Simulation summary

Calculations on an interstitial rhenium atom (Re_i) in Si-I (charge -1, spin 1, about Td symmetry, nucleus: Si with 4 Si at 2.31 to 2.39 Å and 1 Re at 2.46 Å, 2.46 Å from the atom with the most spin, mean of 4 alike) with HSE06 (remark: sensitive to the k-mesh; the isotropic part lacks core polarization) yield a principal ²⁹Si hyperfine value (smallest in size) of 0.96 MHz, a principal ²⁹Si hyperfine value (middle in size) of -13.0 MHz and a principal ²⁹Si hyperfine value (largest in size) of -13.0 MHz.